DFT results

| Compound | Case | Method | Remark | Result |
|---|---|---|---|---|
| Si(100)-(2×1), with one H on each dimer atom | one impact of a neutral 5 eV H atom, incident along the normal, on a line that passes 1.92 Å from Si 1.2 Å below the top and 0.14 Å from Si 2.5 Å below the top, slab at 0 K | r²SCAN molecular dynamics | not checked against measurements; one trajectory, not a mean | number of the slab's bonds left broken 0.00 |
| bare (111) face of Cu | one impact of a neutral 50 eV Ar atom, normal incidence, impact line 0.71 Å from one top Cu atom and 1.90 Å from another top Cu atom, slab at 0 K | r²SCAN molecular dynamics | not checked against measurements; one trajectory, not a mean | number of the slab's bonds left broken (between the atoms that remain, after relaxing) 18; number of new bonds in the slab (between the atoms that remain, after relaxing) 13 |